First-principles data

α-cristobalite SiO2(101) with 4.9 single silanols per nm², O atom (in C12H14O3Y; bonded to 2 O) of the adsorbed product of the step O-Y(MeCp)2* + O3 → O-Y(MeCp)(MeCpO3)* (earlier: Y(MeCp)3 binds at O-H and loses MeCp as MeCpH), coverage 0.61 per nm² by HSE06 ΔSCF on r2SCAN+rVV10 geometries (remark: its lab check passed, but had no case like this; the product may have lower forms; less sure, as electrons probably drifted into a level that the hole pulls down) → O 1s binding energy (referenced to the vacuum level of the adsorbate-free surface, calibrated to one measured line) 540.06 eV, O 1s core-level shift with respect to the substrate line 2.11 eV
monoclinic HfO2 (P21/c), vanadium (V, which isn't a vacancy) on Hf's site, charge 0, spin 1/2, about C1 symmetry, nucleus: O with 1 V at 1.84 Å and 2 Hf at 2.14 to 2.18 Å, 1.84 Å from the atom with the most spin by PBEsol on HSE06 geometries → isotropic ¹⁷O hyperfine constant A_iso 5.87 MHz, uniaxial hyperfine constant b of the oxygen-17 nucleus (A∥ = a + 2b) -5.69 MHz, ¹⁷O quadrupolar coupling constant CQ -2.13 MHz, atomic spin population (Voronoi partitioning) -0.002 electrons